DFT results

CsRbCuF6 (space group C2) by HSE06 → calculated min. direct gap 2.02 eV
iodyl disulfate (space group Pna21) by HSE06 → calculated min. direct gap 4.39 eV, calculated energy gap including spin-orbit interaction 4.26 eV, calculated min. direct gap (incl. SOC) 4.29 eV
C3H6S4 (space group P21/c) by HSE06 → calculated min. direct gap 3.94 eV, calculated energy gap including spin-orbit interaction 3.87 eV
CaCuPuSe3 (space group Cmcm) by HSE06 → calculated min. direct gap 1.79 eV
TlBi3F10 (space group Fm-3m) by HSE06 → calculated min. direct gap 5.83 eV, calculated energy gap including spin-orbit interaction 4.88 eV, calculated min. direct gap (incl. SOC) 4.90 eV
UTiSe4 (space group P2/m) by HSE06 → calculated min. direct gap 0.85 eV
Ca3CeTh2P6 (space group C2/m) by HSE06 → calculated min. direct gap 1.26 eV, calculated energy gap including spin-orbit interaction 0.91 eV, calculated min. direct gap (incl. SOC) 1.24 eV
Ca2TiTaO6 (space group C2/m) by HSE06 → calculated min. direct gap 1.86 eV, calculated energy gap including spin-orbit interaction 1.60 eV
C5H12ClN (space group P21/c) by HSE06 → calculated min. direct gap 4.82 eV, calculated energy gap including spin-orbit interaction 4.81 eV
SrMnIrO6 (space group P312) by HSE06 → calculated min. direct gap 2.03 eV
C14H15ClO2S (space group P-1) by HSE06 → calculated min. direct gap 4.40 eV, calculated energy gap including spin-orbit interaction 4.33 eV
Cs3CrH6 (space group Fm-3m) by HSE06 → calculated min. direct gap 4.41 eV